Calculated properties

Within r2SCAN, Cd replacing Ga (site 1 of 2) in Mg2Ga (P31c, No. 159) (1 out of 18) is found to have a substitution energy of 0.5 eV.
Within r²SCAN+rVV10, InSbSe (Pm, No. 6) is found to have a volume of 33 Å³ per atom.
Within PBEsol+DMFT, a slab cut parallel to the (10-10) plane of Mn3Ga (about 9 Å thick, with aluminum in place of the outermost gallium) is found to have a largest lasting moment of a d shell in the paramagnet of 2.086 μB and a largest instantaneous moment of a d shell of 2.769 μB.
Within LDA, In3Te (001) (Pnma, No. 62) (9.7-Å-thick slab) (remark: doubtful) is found to have a density of states within about 0.2 eV of the Fermi level of 0.399 states/eV per atom.